When Cu6Ni2O7 (space group #225) is calculated with DFT-r2SCAN, the net spin moment is 0.2 μB/atom. When KMgTeCl (space group #14) is calculated with DD-r2SCANH with spin-orbit coupling, the calculated band gap is 4.6 eV. We ran DFT-r2SCAN on 10H-carborundum (space group #156) and found that its crystal density is 3.22 g/cm3, its decomposition energy ΔEd (compound minus competing phases) is -299 meV per atom and its cohesive energy is 6.44 eV per atom. In experiments on SiC (phase not stated), the density is 3.21 g/cm³ (platelets) and the cohesive energy is 6.34 eV per atom (bulk 3D crystal). When the (01-11) surface of Ge3Si (space group P3m1) is calculated with r2SCAN+rVV10 (remark: may be polar), the surface energy is 1.4 J/m².